First-principles data

crystal & system & method & min. d(C–Ru), adsorbate C to surface Ru [Å] \\
\hline
benzene adsorbed on bare Ru(0001) & coverage 0.99 per nm², intact & vdW-DF2 & 2.35 \\